Calculations on Fe3MnB2 (Fmm2) with SevenNet-l3i5 (machine-learned potential) (remark: without LO-TO splitting) yield a highest Γ-point phonon frequency of 526 cm⁻¹.

With DFT (r2SCAN), we obtain for Mg2Zn2S3Te (P3m1) (remark: without LO-TO splitting) a highest Γ-point phonon frequency of 402 cm⁻¹.

With PET-OMat-S (machine-learned potential), we obtain for Cd₅PbSe₄Te₂ (P3m1, trigonal) (remark: without LO-TO splitting) a highest Γ-point phonon frequency of 176 cm⁻¹.

Calculations on the lead strontium niobium oxide Pb₃SrNb₂O₉ (P3̄m1, trigonal) (lattice fixed to that of Ba₃SrNb₂O₉) with DFT-PBEsol (remark: without LO-TO splitting) yield a highest Γ-point phonon frequency of 852 cm⁻¹.

With PBEsol+D3, we obtain for K₂HOCl (P2₁/m, monoclinic) (remark: without LO-TO splitting) a highest Γ-point phonon frequency of 3552 cm⁻¹.

Calculations on TiTaGe (I4/mmm) with DFT-PBEsol (remark: without LO-TO splitting) yield a highest Γ-point phonon frequency of 275 cm⁻¹.

Calculations on MoSiC₂ (R3m, rhombohedral) with PET-OMAD-S (machine-learned potential) (remark: without LO-TO splitting) yield a highest Γ-point phonon frequency of 779 cm⁻¹.

With rVV10, we obtain for H₄NI (P4/nmm, tetragonal) (remark: without LO-TO splitting) a highest Γ-point phonon frequency of 3125 cm⁻¹.

Calculations on the calcium thallium oxide CaTl₂O₂ (R3̄m, rhombohedral) with rev-vdW-DF2 (remark: without LO-TO splitting) yield a highest Γ-point phonon frequency of 435 cm⁻¹.

With r2SCAN+D4, we obtain for the barium zinc fluoride Ba₂ZnF₆ (P3̄m1, trigonal) (remark: without LO-TO splitting) a highest Γ-point phonon frequency of 455 cm⁻¹.

Calculations on ordered Sc₀.₂₅In₀.₂₅Al₀.₅N (P4̄m2, tetragonal) (P = 7.5 GPa) with DFT-PBEsol (remark: without LO-TO splitting) yield a highest Γ-point phonon frequency of 768 cm⁻¹.

With DFT-PBEsol, we obtain for YSeO₃F (P2₁/m, monoclinic) (remark: without LO-TO splitting) a highest Γ-point phonon frequency of 838 cm⁻¹.

Calculations on ordered Sc₃Si₀.₅Ge₀.₅C (Fm3̄m, cubic) (biaxial ε∥ = +1.6%, (001) plane) with hybrid DFT (HSE06) (remark: without LO-TO splitting) yield a highest Γ-point phonon frequency of 613 cm⁻¹.

Calculations on the platinum telluride Pt₂Te (P6₃/mmc, hexagonal) ([11̄00] axis strained uniaxially by +3%) with CHGNet 0.3.0 (machine-learned potential) (remark: without LO-TO splitting) yield a highest Γ-point phonon frequency of 160 cm⁻¹.

Calculations on Na3WO3F3 (R3) with AM05 (remark: without LO-TO splitting) yield a highest Γ-point phonon frequency of 914 cm⁻¹.

With DFT (r2SCAN), we obtain for B₂NP (Pmn2₁, orthorhombic) (remark: without LO-TO splitting) a highest Γ-point phonon frequency of 990 cm⁻¹.